Compound	Symmetry	Theory	Hole conductivity effective mass (directional harmonic mean) [mₑ]
orthorhombic Pb2Cs2I3ClBr2	Fmmm, orthorhombic	PBEsol	0.133